compound & system & functional & remark & result \\
\hline
freestanding (001)-oriented Hf$_{0.5}$Zr$_{0.5}$O$_2$ thin film 6 cation layers thick, cut from the ferroelectric orthorhombic Pca2_1 phase & polar axis c, Hf and Zr in alternate planes, with 2 × (F⁻ added on the positive face and O replaced by F on the negative face) per 26 Å² cell, faces named by its polarization as cut & r²SCAN on r²SCAN+rVV10 geometries & not checked against measurements; the film left that phase as it relaxed, and what it became depends on the search; rough, as the bare film leaves this phase & energy change from the bare film (per pair of charges put on the faces, taking up HF and giving off H2O, negative if favorable) -3.065 eV \\
freestanding (011)-oriented ZrO$_2$ thin film 6 cation layers thick, cut from the ferroelectric orthorhombic Pca2_1 phase & polar direction c, 38 Å² surface cell with 1 H⁺ attached to the negative face and 1 OH⁻ to the positive face & PBEsol on r²SCAN+rVV10 geometries & not checked against measurements; rough, as the bare film leaves this phase & energy change from the bare film (per pair of charges put on the faces, taking up H2O, negative if favorable) -0.425 eV \\
a free-standing (101) film of 6 cation layers cut from polar orthorhombic (Pmn21) HfO2 & indexed on a 3.4 × 5.1 × 3.8 Å cell, with 1 × (OH⁻ added on the positive face and H⁺ added on the negative face) per 26 Å² cell, faces named by its polarization as cut & r²SCAN+rVV10 & not checked against measurements; the film left that phase as it relaxed, and what it became depends on the search; rough, as the bare film leaves this phase & energy change from the bare film (per pair of charges put on the faces, taking up H2O, negative if favorable) -0.259 eV \\
free-standing wz-AlN(0001) (bulk space group P6_3mc, thickness of 3 cation layers) & 2×2 supercell, 3 OH⁻ adsorbed on the positive surface and as many H⁺ on the negative surface per 33 Å² cell & one-shot HSE06 on r²SCAN+rVV10 orbitals and geometries & not checked against measurements; rough, as the bare film leaves this phase & energy change from the bare film (per pair of charges put on the faces, taking up H2O, negative if favorable) -2.555 eV \\